First-principles data

HfSiSe [P4/nmm], neutral H interstitial, 24-atom cell, from the pure elements by MACE-MPA-0 (machine-learned potential) (remark: doubtful: it relaxed to a cell whose proportions differ from the given one's by over 8%) => formation enthalpy 0.53 eV